Simulation summary

low-density non-crystalline InGaZnO$_{4}$ (mass density 4.75 g/cm³), In atom (bonded to 6 O at 2.07 to 2.56 Å), defect-free quenched configuration #3 | LAK on r²SCAN geometries (remark: such values missed their lab check, which had only other elements; a learned potential made the glass; the sign means little, as η is near 1) | ¹¹⁵In nuclear quadrupole coupling constant (C_Q) -233 MHz